{"compound": "Ga3 Hf1 N3 Zr5", "space_group": "#8", "method": "HSE06", "volume [Å³ per atom]": 15.9}
{"compound": "As1 Ga3 In1 N3", "space_group": "#8", "system": "(010) plane strained biaxially by +3%", "method": "HISS", "volume [Å³ per atom]": 15.0}
{"compound": "Au1 Lu1 Pd2", "space_group": "#12", "method": "r2SCAN", "volume [Å³ per atom]": 17.2}
{"compound": "Bi1 F1 Te1", "space_group": "#186", "method": "r2SCAN", "volume [Å³ per atom]": 27.9}
{"compound": "Ca1 F1 H3 K2", "space_group": "#71", "system": "(001) plane strained biaxially by -1%", "method": "HSE06", "volume [Å³ per atom]": 19.3}
{"compound": "Ga1 Si1 Sr1 Zn2", "space_group": "#107", "system": "+2.4% [100] uniaxial strain", "method": "HSE06", "volume [Å³ per atom]": 20.2}
{"compound": "RbK4AgSb2", "space_group": "R-3m", "method": "SevenNet-0+D3(BJ) (machine-learned potential)", "volume [Å³ per atom]": 36.6}
{"compound": "Br1 H2 La1", "space_group": "#166", "system": "external pressure of 6 GPa", "method": "PET-MAD-S 1.6+D3(BJ) (machine-learned potential)", "volume [Å³ per atom]": 16.4}